| crystal | space group | system | method | remark | result |
|---|---|---|---|---|---|
| In3Te2 | R-3m, No. 166 | Ar_i | r²SCAN+rVV10 | with one In atom pushed out of its site | volume that one added Ar atom takes up 58.0 Å³ |
| SnBeAg2Te4 | I-42m, No. 121 | Ar_i | r²SCAN+rVV10 | - | volume that one added Ar atom takes up 22.3 Å³; change of the cell's net moment with one Ar atom added 0.00 μB |